DFT-PBE gives the gold indium antimonide AuIn2Sb2 in P-3m1 a density of 8.636 g/cm^3, a mean nearest-neighbor separation of 3.159 angstrom, a shortest Au–X distance (X in the first shell) of 2.855 angstrom and a longest Au–neighbour distance in the first coordination sphere of 2.860 angstrom. DFT-PBEsol gives NiP2O6 in P-31m (remark: not the ground state) a density of 4.741 g/cm^3, a mean nearest-neighbor separation of 1.744 angstrom, a lattice parameter a of 4.484 angstrom, a cell parameter along the c axis of 4.358 angstrom and a mean P-site bond distance (CN = 6) of 1.703 angstrom.